Computed values

single interstitial Sn atom in a-Ni55W45, relaxed from the largest voids, mean over sites | r2SCAN (remark: a learned potential made the glass) | Bader effective charge of Sn at the easiest hop's saddle, positive for electron loss: 0.21 e | Bader volume of Sn at the saddle point of the lowest-barrier hop: 16.9 Å³ | Sn magnetic moment at the saddle point of the easiest hop: 0 Bohr magnetons | closest-atom distance from Sn at the transition state of the lowest-barrier diffusion hop: 2.44 Å
tungsten semicarbide (W2C) in P-31m, No. 162, Sn-for-W substitution | r2SCAN | Sn Bader charge: 0.84 e | Sn site moment, m(Sn): 0 Bohr magnetons | relaxation volume: 5.1 Å³ | shortest tin-carbon distance: 2.26 Å | shortest tin-tungsten distance: 2.84 Å
hydroxylated rutile SnO2(110), with 4.7 terminal OH and 4.7 bridging OH per nm², Sn atom (in C2H8NOSn; bonded to O and N, and to 3 O of the surface) of the adsorbed product of the step (O)2Sn(NMe2)2* + H2O → (O)2Sn(NMe2)(OH)* + HNMe2 (earlier: Sn(NMe2)4 binds at O-H and loses NMe2 as HNMe2, then the grafted group loses NMe2 as HNMe2 to another O-H), coverage 0.78 per nm² | r2SCAN on r2SCAN+rVV10 geometries (remark: one NMe2 had taken a further hydrogen beforehand, which the equation doesn't show; the product may have lower forms) | Bader charge on Sn in the ground state: 2.38 e | Q_Bader of Sn (final state, incl. core-hole charge): 2.64 e | gain in QTAIM electron population of the adsorbate due to the core hole (exaggerates the charge transfer): 0.45
dipalladium silicide (Pd2Si) in P-62m, No. 189, Sn-for-Pd substitution, the lowest of the inequivalent sites | r2SCAN | Sn Bader charge: 0.69 e | Sn site moment, m(Sn): 0 Bohr magnetons | relaxation volume: 14.9 Å³ | shortest tin-palladium distance: 2.63 Å | shortest tin-silicon distance: 2.91 Å
aluminium nitride (AlN) in F-43m, No. 216, substitutional Sn on the Al site at the (111) intrinsic stacking fault, charge +1 | r2SCAN (VASP) | Bader charge of Sn at the site nearest the fault plane: 2.0 e | distance from Sn on the site closest to the fault plane to its nearest N neighbor: 2.031 Å | distance of the Sn atom from its nominal position when occupying the site nearest the fault plane: 0.00 Å | Bader charge of Sn far from the fault: 2.0 e | d_min(Sn–N) far from the fault: 2.036 Å | off-site shift Δr(Sn) at a site remote from the fault: 0.01 Å
single interstitial Sn atom in a-Ru50Zr50, relaxed from the largest voids, mean over sites | r2SCAN (remark: a learned potential made the glass) | Bader effective charge of Sn at the easiest hop's saddle, positive for electron loss: -0.55 e | Bader volume of Sn at the saddle point of the lowest-barrier hop: 23.7 Å³ | Sn magnetic moment at the saddle point of the easiest hop: 0 Bohr magnetons | closest-atom distance from Sn at the transition state of the lowest-barrier diffusion hop: 2.64 Å
interstitial tin impurity in amorphous hydrogenated carbon (a-C:H, 36% H), charge +1, mean over cells' lowest sites | r2SCAN (remark: the glass is a bond-switching model; charge or spin leaves the guest in some cells) | net Bader charge of Sn: 1.18 e | net magnetic moment (spin): 1 Bohr magnetons
tantalum mononitride (TaN) in P-6m2, No. 187, Sn(i) migration | r2SCAN | Q_Bader(Sn), lowest-energy state: -0.20 e | magnetic moment of the tin atom in the minimum-energy configuration: 0 Bohr magnetons | relaxation volume in the lowest-energy state: 30.3 Å³ | shortest Sn-N distance in the lowest-energy state: 2.01 Å | shortest Sn-Ta distance in the lowest-energy state: 2.46 Å